First-principles data

orthorhombic ordered Mg0.25Cd0.75O in Pmmm, orthorhombic, O monovacancy (V(O)), site 1e at 0 0.5 0
functional: HSE
remark: further charges may be stable
(+1/+2) CTL above the VBM: 1.27 eV
(+1/+2) CTL below the CBM: 0.01 eV
(0/+1) CTL above the VBM: 1.29 eV
(0/+1) CTL below the CBM: 0.00 eV

cubic Zn4B6O13 in I-43m, cubic, Be incorporated on the B sublattice (Be(B))
functional: r2SCAN with HSE06 band edges
remark: further charges may be stable
ZPL of the conduction-band-to-defect transition (initial charge state 0): 3.74 eV
lattice relaxation energy for electron capture by the 0 charge state: 1.01 eV
average vibrational quantum for electron capture by a centre of charge 0: 105 meV
Huang–Rhys factor S (lower bound, electron capture, q = 0): 9.6
classical barrier height E_b for radiationless electron capture at defect charge 0: 1.85 eV
vertical emission energy for radiative electron capture by the 0 state: 2.73 eV

monoclinic hafnium dioxide, Si incorporated on the Hf sublattice neighboring F in an interstitial position (Si(Hf)–F(i))
functional: r²SCAN
remark: the host may rearrange around Si_Hf–F_i(0); Si_Hf–F_i can rearrange into a lower defect
(−1/0) CTL above the VBM: 0.81 eV

orthorhombic Ag3PS4 (silver tetrathiophosphate) in Pmn2_1, orthorhombic, F incorporated on the S sublattice (F(S)), site 4b at 0.22 0.66 0.57
functional: r2SCAN with HSE06 band edges
(−1/+1) CTL above the VBM: 1.58 eV
(−1/+1) CTL below the CBM: 0.66 eV

monoclinic Ti(CO3)2 (titanium(IV) carbonate) in P2_1/c, monoclinic
functional: r²SCAN
shortest C–O distance: 1.26 Å
shortest Ti–O distance: 1.91 Å

tetragonal La2CaSe4 in I-42d, tetragonal, (001) face, top layer a half-occupied layer of Ca, then 2 Se, from the bulk band edges
functional: HSE
electron affinity χ: 2.48 eV

cubic perovskite strontium cobaltite in Pm-3m, cubic, (100) face, top layer CoO2, then SrO and, on the other side, top layer SrO, then CoO2
functional: r²SCAN
averaged surface energy E_surf: 1.03 J/m²
average of the principal surface stresses (mean of both faces, tension positive): 1.7 N/m

wurtzite AlN in P63mc, S on N's site next to interstitial N
functional: HSE
binding energy E_b for E_F at midgap (energy cost of separating the pair): 0.84 eV
binding energy E_b for neutral defects (energy cost of separating the pair): 3.42 eV

monoclinic Ag3YP2S8 in C2/c, monoclinic, (100) face, top layer S, then Ag, S and S, from the bulk band edges
functional: r²SCAN
VBM depth below vacuum: 6.04 eV

rhombohedral Ba6SrZrB6O18 in R-3, rhombohedral, Ba monovacancy (V(Ba))
functional: HSE
remark: further charges may be stable
(−1/0) CTL above the VBM: 1.09 eV
(−1/0) CTL below the CBM: 4.78 eV
(−2/−1) CTL above the VBM: 1.15 eV
(−2/−1) CTL below the CBM: 4.72 eV

trigonal SrGeWO6 in P312, trigonal, (0001) face, top layer a half-occupied layer of Sr, then 3 O, from the bulk band edges
functional: r²SCAN
VBM depth below vacuum: 4.84 eV

diamond cubic Si in Fd-3m, Al on Si's site next to N on Si's site
functional: r²SCAN
lowest energy found at a separation of 3.85 Å relative to the nearest-neighbor pair (charge state 0): 1.17 eV
lowest energy found at a separation of 4.52 Å relative to the nearest-neighbor pair (charge state 0): 1.37 eV
lowest energy found at a separation of 5.45 Å relative to the nearest-neighbor pair (charge state 0): 1.37 eV

monoclinic ordered Hg0.5Cd0.5O in C2/m, monoclinic, O monovacancy (V(O))
functional: HSE
remark: further charges may be stable; The perfect crystal gains by a distortion that a defect or a carrier set off in another calculation, so it is probably unstable at 0 K, and these numbers are for the undistorted form
(0/+1) CTL above the VBM: 0.74 eV
(0/+1) CTL below the CBM: 1.25 eV

Ba3Ca2Si2N6 in C2/c, Si vacancy
functional: r2SCAN with HSE06 band edges
(+2/+4) CTL above the VBM: 0.01 eV
(+2/+4) CTL below the CBM: 2.62 eV
(+1/+2) CTL above the VBM: 1.52 eV
(+1/+2) CTL below the CBM: 1.11 eV
(−2/−1) CTL above the VBM: 2.13 eV
(−2/−1) CTL below the CBM: 0.50 eV

pyrite copper ditelluride, (210) face, top layer a half-occupied layer of Cu, then 2 Te
functional: r²SCAN
displacement of surface copper atoms away from the middle of the slab: -2.04 Å

tetragonal CaGeO3 (calcium metagermanate) in I4_1/a, tetragonal, Li incorporated on the Ca sublattice (Li(Ca)), site 8c at 0 0 0
functional: DD-RSH-CAM
(+2/+3) CTL above the VBM: 1.86 eV
(+2/+3) CTL below the CBM: 4.54 eV
(−1/0) CTL above the VBM: 2.38 eV
(−1/0) CTL below the CBM: 4.02 eV

monoclinic zirconium oxide, Cl incorporated on the O sublattice neighboring Y incorporated on the Zr sublattice (Cl(O)–Y(Zr))
functional: PBE0
(−1/0) CTL above the VBM: 5.34 eV

low-temperature germanium(IV) sulfide in Fdd2, orthorhombic, F incorporated on the S sublattice (F(S)), site 16b at 0.09 0.27 0.41
functional: r2SCAN+rVV10 with HSE06 band edges
(0/+1) CTL above the VBM: 1.79 eV
(0/+1) CTL below the CBM: 1.74 eV
(−1/0) CTL above the VBM: 2.21 eV
(−1/0) CTL below the CBM: 1.32 eV

orthorhombic Na2LuMoO8P in Ibca, orthorhombic, Lu antisite on the Na site (Lu(Na)), in the growth that favours it most
functional: r2SCAN with HSE06 band edges
remark: further charges may be stable
defect formation energy at mid-gap: -1.02 eV

trigonal Mg4Sb2O9 in P-3c1, trigonal, Cl incorporated on the O sublattice (Cl(O)), site 12g at 0.03 0.35 0.91, in the growth that favours it most
functional: r2SCAN with HSE06 band edges
remark: further charges may be stable
defect formation energy at the valence band maximum (q = +1): -0.59 eV
defect formation energy at the valence band maximum (q = -1): 8.37 eV

tetragonal WTa2 in I4/mmm, tetragonal, (101) face, top layer Ta, then W
functional: r²SCAN
displacement of surface tantalum atoms away from the middle of the slab: -0.17 Å

orthorhombic InBa2SbSe5 in Cmc2_1, orthorhombic, In antisite on the Sb site (In(Sb))
functional: r2SCAN+rVV10 with HSE06 band edges
remark: further charges may be stable; By its imaginary polar vibration the perfect crystal would distort at 0 K, and these numbers are for the undistorted form
emission linewidth at 300 K for hole capture by the -2 charge state: 0.42 eV

tetragonal ZnNi9Mo2 in P4/mmm, tetragonal, neutral Mo monovacancy (V(Mo)), Mo-rich
functional: r²SCAN
formation energy of the unrelaxed defect: 0.26 eV

CaIrO4 in P21, neutral O vacancy, site 2a at 0.35 0.71 0.8, O-rich
functional: r²SCAN
formation energy of the unrelaxed defect: 2.47 eV
total moment difference (final − initial): 0.7 μB

orthorhombic BiSbS3 in Pnma, orthorhombic, (103) face, top layer S, then S, S, BiSb (out of BiSbS) and BiSbS, from the bulk band edges
functional: r2SCAN+rVV10
VBM depth below vacuum: 5.61 eV

BiMoO4F in C2/m, (001) surface, ending in Bi over O2F, from the bulk band edges
functional: r²SCAN
electron affinity χ: 3.22 eV

alpha-aluminum trifluoride in R-3c, rhombohedral, S incorporated on the F sublattice (S(F))
functional: r2SCAN with HSE06 band edges
remark: further charges may be stable
emission linewidth at 300 K for hole capture by the -1 charge state: 0.81 eV

monoclinic Lu2Ti2O7 (lutetium titanate) in C2/m, monoclinic, (001) face, top layer a half-occupied layer of O, then Ti
functional: r²SCAN
surface energy γ: 1.48 J/m²

monoclinic Co2Mg3Sm4 in P2/m, monoclinic, paired Mg-on-Sm and Sm-on-Mg antisites, charge: 0
functional: r²SCAN
swap energy ΔE_swap for two nearby atoms: 0.89 eV

orthorhombic SbO5As in P2_12_12_1, orthorhombic, (001) face, top layer 2 O, then Sb
functional: r²SCAN
surface energy γ: 1.05 J/m²

YCo2Al10 in Cmcm, (001) surface, ending in YAl4 over Al
functional: r²SCAN
work function φ: 3.90 eV

Cu3Au-type Pt3Mn, (111) face, top layer Pt3Mn, then Pt3Mn
functional: r²SCAN
azimuthally averaged tensile surface stress: 2.9 N/m